{"formula": "ferroelectric NaNO2 (010)", "case": "slab thickness = 13.5 Å", "xc": "r²SCAN", "surface formation energy [J/m²]": 0.45}
{"formula": "CaAu2Cd (110)", "sg": "No. 225", "case": "slab thickness = 7.3 Å", "xc": "AM05", "surface formation energy [J/m²]": 0.91}
{"formula": "VNbCN (11-20)", "sg": "No. 156", "case": "slab thickness = 4.4 Å", "xc": "PET-OMat-S (machine-learned potential)", "surface formation energy [J/m²]": 2.61}
{"formula": "FeO (101)", "sg": "No. 131", "case": "slab thickness = 9.7 Å", "xc": "SevenNet-l3i5 (machine-learned potential)", "remark": "not the ground state", "surface formation energy [J/m²]": 0.81}
{"formula": "TaWMo2 (110)", "sg": "No. 225", "case": "slab thickness = 9.1 Å", "xc": "PET-OMAD-S (machine-learned potential)", "surface formation energy [J/m²]": 3.14}
{"formula": "α-quartz SiO2 (0001)", "case": "slab thickness = 10.9 Å", "xc": "GGA-PBEsol", "surface formation energy [J/m²]": 2.40, "measured": "SiO2 (quartz, P3121): mean surface energy = 0.78 J/m² (powder)"}
{"formula": "hexagonal CdSe (10-10)", "case": "slab thickness = 14.9 Å", "xc": "r²SCAN", "remark": "doubtful: it includes the strain energy of another functional's geometry", "surface formation energy [J/m²]": 0.33}
{"formula": "NaLiSe", "sg": "F-43m", "case": "(110) surface, 18.4 Å film", "xc": "LDA", "remark": "doubtful: it includes the strain energy of another functional's geometry", "surface formation energy [J/m²]": 0.52}
{"formula": "MgPb2 (11-20)", "sg": "No. 187", "case": "slab thickness = 6.9 Å", "xc": "EAM (force field)", "surface formation energy [J/m²]": 0.44}
{"formula": "B1 HfN (001)", "case": "slab thickness = 18.2 Å", "xc": "r2SCAN+SOC", "remark": "doubtful: it includes the strain energy of another functional's geometry", "surface formation energy [J/m²]": 1.65}
{"formula": "CoNiAl2", "sg": "P4/mmm", "case": "(110) surface, 6.0 Å film", "xc": "r²SCAN", "surface formation energy [J/m²]": 2.07}
{"formula": "CrB-type ZrSi (010)", "case": "slab thickness = 9.9 Å", "xc": "GGA-PBE", "remark": "doubtful: it includes the strain energy of another functional's geometry", "surface formation energy [J/m²]": 2.09}
{"formula": "W2Mo (001)", "sg": "No. 69", "case": "slab thickness = 20.0 Å", "xc": "r²SCAN", "remark": "doubtful: it includes the strain energy of another functional's geometry", "surface formation energy [J/m²]": 3.39}
{"formula": "Heusler MnCo2Sb", "sg": "Fm-3m", "case": "(110) surface, 4.2 Å film", "xc": "MACE-MPA-0 (machine-learned potential)", "surface formation energy [J/m²]": 1.22}
{"formula": "LiGaSe2 (11-20)", "sg": "No. 160", "case": "slab thickness = 10.1 Å", "xc": "optB88-vdW", "remark": "doubtful: it includes the strain energy of another functional's geometry", "surface formation energy [J/m²]": 0.41}
{"formula": "HfZrC2 (11-20)", "sg": "No. 166", "case": "slab thickness = 4.9 Å", "xc": "PET-OMat-S (machine-learned potential)", "surface formation energy [J/m²]": 3.33}